First-principles data

- CuAu-ordered Ga0.5Al0.5As, As vacancy (VAs): HSE06 (-2/-1) double acceptor level above the valence band 1.60 eV, (-2/-1) double acceptor level below the conduction band 0.24 eV, (-3/-2) triple acceptor level above the valence band 1.76 eV, (-3/-2) triple acceptor level below the conduction band 0.09 eV
- strontium dioxide in C2/c, F replacing O (FO): r2SCAN with HSE06 band edges (0/+1) donor level above the valence band 1.08 eV, (0/+1) donor level below the conduction band 4.09 eV, (-1/0) acceptor level above the valence band 1.73 eV, (-1/0) acceptor level below the conduction band 3.45 eV
- KCu2NbSe4 in Ama2, Fe replacing Nb (FeNb): HSE06 (-1/0) acceptor level above the valence band 0.64 eV, (-1/0) acceptor level below the conduction band 1.57 eV, (-2/-1) double acceptor level above the valence band 1.21 eV, (-2/-1) double acceptor level below the conduction band 1.00 eV
- cubic scandium sesquioxide in Ia-3, Si–Si defect pair (SiSc–SiSc): r2SCAN (+2/+3) triple donor level above the valence band -0.02 eV, (0/+2) transition level above the valence band 4.13 eV, (-2/0) transition level above the valence band 4.45 eV